PBEsol run on OH-terminated α-cristobalite SiO₂(101) with 4.9 single Si-OH groups per nm², band of the Si-O stretch of OH bonded to Si (mixed with the motion of the slab's own bonds; 5 modes per cell) at the reacting site after the step O-HfCl3* + Me2NNH2 → O-HfCl2(NHNMe2)* + HCl (earlier: HfCl4 binds at O-H and loses Cl as HCl), computational cell 1.6 nm² in area (remark: not checked against measurements; the product may have lower forms; rough, from few k-points) finished: infrared band strength per cell, summed over the two in-plane axes = 260 km/mol